With DFT (LDA), we obtain for CaFeOS in P6₃mc, no. 186 (remark: not the ground state) a density of states within about 0.4 eV of the Fermi level of 0.650 states/eV per atom, a spin polarisation near the Fermi level of -71.26 % and a largest spin moment on one atom of 3.350 μB.
With PBE+D3(BJ), we obtain for P substituting for Se (next to 3 Pt) in SnPtSe4 in P-3m1 (6.25% P) a density of states within about 0.4 eV of the Fermi level of 0.254 states/eV per atom.
Calculations on a neutral Fe vacancy (VFe) in awaruite (Ni₃Fe) (32 atoms per supercell) with DFT-PBE yield a density of states within about 0.4 eV of the Fermi level of 0.889 states/eV per atom, a spin polarisation near the Fermi level of -54.97 %, a net spin moment of the cell of 35.2 μB and a largest spin moment on one atom of 2.904 μB.
Calculations on Hf2TiCN2 in P-3m1 with rSCAN yield a density of states within about 0.4 eV of the Fermi level of 0.315 states/eV per atom.
With DFT-PBEsol, we obtain for a neutral W vacancy (VW) (3-fold site) in Ti₃W₃Al₂C₄ in P3̄m1, no. 164 (48 atoms per supercell) a density of states within about 0.4 eV of the Fermi level of 0.346 states/eV per atom.
With DFT-r2SCAN, we obtain for a Zr-on-Ti substitution (ZrTi) in TiNbSi₄ in F222, no. 22 (1 in every 6 substituted) a density of states within about 0.4 eV of the Fermi level of 0.255 states/eV per atom.
Calculations on a neutral Hf vacancy (VHf) in C14 HfAl₂ (36 atoms per supercell) with DFT (LDA) yield a density of states within about 0.4 eV of the Fermi level of 0.363 states/eV per atom.
Calculations on a Lu-on-Sr substitution (LuSr) in SrCu₂O₃ in Pmmn, no. 59 (1 in every 8 substituted) with DFT-r2SCAN yield a density of states within about 0.4 eV of the Fermi level of 0.308 states/eV per atom.
With revTPSS, we obtain for Ba₂HgBi₂ in Ibam, no. 72 a density of states within about 0.4 eV of the Fermi level of 0.243 states/eV per atom.
Calculations on a P-on-N substitution (PN) in anti-NiAs-type niobium mononitride (x_P = 25%) with DFT-PBE yield a density of states within about 0.4 eV of the Fermi level of 0.399 states/eV per atom.
With DFT-PBEsol, we obtain for iron palladium in R3̄m, no. 166 a density of states within about 0.4 eV of the Fermi level of 0.955 states/eV per atom, a spin polarisation near the Fermi level of -66.62 % and a largest spin moment on one atom of 2.987 μB. Measurements on FePd (CuAu type, P4/mmm) find an ordered moment of 2.9 μB (for Fe, ordered state).
With DFT-PBEsol, we obtain for a neutral Ge interstitial (Geᵢ) in Ba₅Ge₃ in P4/ncc, no. 130 (32 atoms per supercell) a density of states within about 0.4 eV of the Fermi level of 0.646 states/eV per atom.
Calculations on a Bi-on-Sn substitution (BiSn) (site 1 of 2) in Sn₂Si₄CGe₅ in P1, no. 1 (1 in every 4 substituted) with DFT-PBE yield a density of states within about 0.4 eV of the Fermi level of 0.158 states/eV per atom.
With PBE+D3(BJ), we obtain for a Sb-on-Te substitution (SbTe) in PtTe in R3̄m, no. 166 (x_Sb = 12.5%) a density of states within about 0.4 eV of the Fermi level of 0.457 states/eV per atom.
Calculations on Ba₃P in P3̄1m, no. 162 with optB88-vdW yield a density of states within about 0.4 eV of the Fermi level of 1.280 states/eV per atom.
With PBE+D3(BJ), we obtain for an As-on-Se substitution (AsSe) in NbSSe in P3̄m1, no. 164 (1 in every 8 substituted) a density of states within about 0.4 eV of the Fermi level of 0.725 states/eV per atom.
With LAK, we obtain for GeSi₂C₂Sn in Cm, no. 8 a density of states within about 0.4 eV of the Fermi level of 0.031 states/eV per atom.
With DFT-PBEsol, we obtain for a sheet of NbTaS2Se2 (remark: doubtful) a density of states within about 0.4 eV of the Fermi level of 0.641 states/eV per atom.
With DFT-PBE, we obtain for WTi2VO8 in Cmm2 a density of states within about 0.4 eV of the Fermi level of 0.458 states/eV per atom, a spin polarisation near the Fermi level of 51.13 % and a largest spin moment on one atom of 1.355 μB.
With vdW-DF2, we obtain for a neutral Hf vacancy (VHf) in rock-salt hafnium monocarbide in Fm3̄m, no. 225 (32 atoms per supercell) a density of states within about 0.4 eV of the Fermi level of 0.244 states/eV per atom.
With AM05, we obtain for Ba₂ZrTaO₆ in Fm3̄m, no. 225 (remark: doubtful) a density of states within about 0.4 eV of the Fermi level of 0.172 states/eV per atom.
With DFT-PBE, we obtain for a neutral O interstitial in ZrTiN2 in R-3m (28-atom cell) a density of states within about 0.4 eV of the Fermi level of 0.356 states/eV per atom.
With DFT-r2SCAN, we obtain for Br substituting for Se (4-fold site) in CsAg4Se3 in P4/mmm (1 in 12) a density of states within about 0.4 eV of the Fermi level of 0.340 states/eV per atom.
Calculations on a neutral Si vacancy (site 1 of 8) in HfTi7Si8 in Pm (32-atom cell) with DFT-r2SCAN yield a density of states within about 0.4 eV of the Fermi level of 0.487 states/eV per atom.
Calculations on Heusler NbRu₂Al with MS2 yield a density of states within about 0.4 eV of the Fermi level of 0.072 states/eV per atom.
Calculations on an Y-on-Sr substitution (YSr) in Sr₂TiNbO₆ in I4/m, no. 87 (x_Y = 25%) with DFT-PBEsol yield a density of states within about 0.4 eV of the Fermi level of 0.308 states/eV per atom.
Calculations on an Au-on-Cu substitution (AuCu) (8-fold site) in CaCu5-type LaCu₅ in P6/mmm, no. 191 (x_Au = 3.33%) with DFT-PBE yield a density of states within about 0.4 eV of the Fermi level of 0.583 states/eV per atom.
Calculations on Si substituting for Ga in GaAlNP in Pmm2 (1 in 8) with DFT-r2SCAN yield a density of states within about 0.4 eV of the Fermi level of 0.057 states/eV per atom.
Calculations on Ti3Ni3Cd2Si in Amm2 with WC yield a density of states within about 0.4 eV of the Fermi level of 0.761 states/eV per atom.
Calculations on a neutral Sc-on-Cd antisite defect (ScCd) in NaScHgCd in P4mm, no. 99 (32 atoms per supercell) with DFT-PBEsol yield a density of states within about 0.4 eV of the Fermi level of 0.753 states/eV per atom.
With DFT (LDA), we obtain for a neutral Zn-on-Ni antisite defect (ZnNi) in ZrNi₄Zn in F4̄3m, no. 216 (24 atoms per supercell) a density of states within about 0.4 eV of the Fermi level of 0.677 states/eV per atom.
With rev-vdW-DF2, we obtain for a neutral Mo-on-Se antisite (next to 3 Mo) in TiMoS3Se in P3m1 (36-atom cell) a density of states within about 0.4 eV of the Fermi level of 0.471 states/eV per atom.